DFT results

Task: estimate the HSE06-D3(BJ)//r2SCAN+rVV10 with a ωB97M-V cluster correction result for the etch step (*O)3SiF + HCl(g) → (*O)2SiClF + *OH (HCl breaking the Si-O back bond) on amorphous SiO2 surface bearing 1.4 free OH groups per square nanometer (at the silicon atom that originally has one 1.58 Å Si-F bond and 1.62, 1.64 and 1.66 Å Si-O bonds, losing the 1.66 Å bond, 1.45 nm² per cell) (remark: r2SCAN+rVV10 missed its lab check on barriers; one patch of a glass that a learned potential made; one site of one small amorphous model; the surface is metastable, as it has a lower form).
Answer: activation energy E_a with respect to the adsorbed reactant state 0.94 eV, E(TS) − E(separated reactants) 0.63 eV and reverse barrier 1.79 eV

Q: What does ωB97X-D3(BJ) give for gaseous Ru(CNMe) (name: (methyl isocyanide)ruthenium)?
A: The Hirshfeld charge of the ruthenium atom is 0.09 e, the Hirshfeld charge on the methyl isocyanide ligand is -0.09 e, the Hirshfeld spin density on Ru is 1.99 and the Hirshfeld spin population on the methyl isocyanide ligand is 0.01.

Task: estimate the ωB97M-V//ωB97X-D3(BJ) result for gas-phase ligand exchange between SiH(CH3)3 and AlH3 to form SiH2(CH3)2 and AlH2(CH3) (remark: not checked against measurements).
Answer: enthalpy barrier at 298 K with respect to the free reactants on the singlet potential energy surface 79.4 kJ mol⁻¹

Q: What does DFT-r2SCAN give for indium(III) arsenide (InAs) (No. 216) (under [100] uniaxial tensile stress)?
A: The strain energy at 15% tensile strain is 110.8 meV atom⁻¹, the strain energy at 17.5% tensile strain is 151.0 meV atom⁻¹, the strain energy at 20% tensile strain is 196.7 meV atom⁻¹, the strain energy at 22.5% tensile strain is 247.1 meV atom⁻¹, the strain energy at 25% tensile strain is 301.5 meV atom⁻¹ and the strain energy at 27.5% tensile strain is 358.3 meV atom⁻¹.